Calculated properties

r2SCAN+U predicts that MoP2O7 (space group No. 5) has a maximum magnetic moment on an individual atom of 1.13 μB, a magnetisation μ0M of 0.00 T and an energy by which FM order is favored over the best competing order of -3 meV per magnetic atom. r²SCAN predicts that ThMnPN (space group P4/nmm) has a ΔHf of -1.47 eV per atom. r²SCAN predicts that Sc6RuPtGa (space group No. 71) has a maximum magnetic moment on an individual atom of 0.04 μB, a magnetisation μ0M of 0.03 T, a magnitude of the spin polarization at the Fermi level of 0.0 % and an energy by which FM order is favored over the best competing order of 0.2 meV per magnetic atom. r²SCAN gives LiAgF4 (space group No. 14) a magnetic moment of 0.00 μ_B/atom. HSE predicts that KBiPd2O4 (space group No. 123) has a calculated Eg^dir of 1.78 eV and a mass density of 7.46 g/cm3. GGA-PBE gives β-RbCrCl3 a volume per atom of 28.1 Å^3/atom. r2SCAN+rVV10 gives Na3BaBiO5 (space group C2/m) a mass density of 5.27 g/cm3 and an E_coh per atom of 4.06 eV per atom. GGA-PBE predicts that ZrH3 (space group No. 225) has a volume per atom of 7.1 Å^3/atom. GGA-PBE gives MnPdAs (space group No. 129) a ΔHf of -0.20 eV per atom. r2SCAN+U gives Rb4ScCr2F12 (space group No. 74) a mass density of 3.91 g/cm3 and a ΔE vs. competing phases of 28 meV atom⁻¹. r²SCAN gives Na2AgI4 (space group No. 8) a volume per atom of 36.5 Å^3/atom. r²SCAN gives Rh2CuPb (space group No. 225) a ΔHf of -0.04 eV per atom. r2SCAN+U predicts that Ac2NiCoO6 (space group No. 148) has a calculated band gap Eg of 0.12 eV. r2SCAN+rVV10 predicts that Hf3Zr2BeSb3 (space group No. 193) has a ΔHf of -0.68 eV per atom. r²SCAN predicts that ZrVCo (space group Cmcm) has a mass density of 7.44 g/cm3, a ΔE vs. competing phases of 43 meV atom⁻¹, an E_coh per atom of 5.20 eV per atom and a DOS at the Fermi level of 0.70 per eV per atom. r2SCAN+rVV10 gives AgAsCl (space group No. 164) a shear modulus of elasticity of 12.6 GPa and a tensile modulus of 33.1 GPa.